DFT results

DFT-r2SCAN gives Fe2ScSn (#139) a max. atomic moment of 2.51 μ_B, a volume magnetization μ_0M of 0.00 T, an absolute spin polarisation at the Fermi level of 0.00 % and an energy gain of the FM state over the most stable alternative spin configuration of -12 meV per magnetic atom.